Computed values

[r2SCAN] TiPbCSn (P3m1, No. 156): net magnetization = 0.3 μB/atom